Calculated properties

* PbZn3SSe3 (Cm): PET-OMat-S (machine-learned potential) lowest ω_opt(Γ) (< 0 if imaginary) 30.34 1/cm
* F (R-3m), at 1 GPa: SevenNet-l3i5+D3(BJ) (machine-learned potential) lowest ω_opt(Γ) (< 0 if imaginary) -136.6 1/cm